Simulation summary

compound, symmetry, method, calculated energy gap [eV]
Mg3Sc2Al8Te8S10, P2/m, HSE06+D3, 1.57
strontium carbide, P3121, HSE06, 3.92
GaSn3I5BrCl3, P-3, HSE06+D3, 2.59
orthorhombic indium tungstate, -, HSE06, 6.20
Cu2Mg2PH4Cl7, Pc, HSE06, 4.04
Cd2TaNbO7, Imma, HSE06, 3.58
Pb3VO4(PO4), R3m, HSE06, 4.38
Y4MnS7, Cm, HSE06, 1.82
Ba16GdSc15O40, P1, HSE06, 4.11
Cs7Zn12InSe16, Cm, HSE06, 3.25
ScHfZrFe5Co, P-3m1, r2SCAN, 0.00
CaLa2O3(CO3), P-62m, HSE06, 5.47